Computed values

Calculations on HfIn$_7$Sc$_8$F$_{48}$ (space group R$\bar{3}$) with r²SCAN yield a density ρ of 3.77 g/cm^3, an energy relative to competing phases of 32 meV atom⁻¹ and a crystal binding energy relative to isolated atoms of 5.11 eV per atom. Calculations on Ba2Hg5Sn3 (space group Ibam) with r²SCAN+rVV10 yield a density ρ of 9.46 g/cm^3, an energy relative to competing phases of 8 meV atom⁻¹, a crystal binding energy relative to isolated atoms of 2.33 eV per atom and a total density of states (TDOS) at E$_F$ of 0.30 per eV per atom. Calculations on Ti$_2$RbOSe$_2$ (space group P4/mmm) with r²SCAN yield a density ρ of 4.61 g/cm^3, an energy relative to competing phases of -47 meV atom⁻¹, a crystal binding energy relative to isolated atoms of 4.95 eV per atom and a total density of states (TDOS) at E$_F$ of 0.22 per eV per atom. With r²SCANh, we obtain for chalcopyrite CuTlS$_2$ (space group I$\bar{4}$2d) a density ρ of 6.24 g/cm^3 and an energy relative to competing phases of -21 meV atom⁻¹. Experiment gives it a density of 6.32 g/cm³ (chalcopyrite).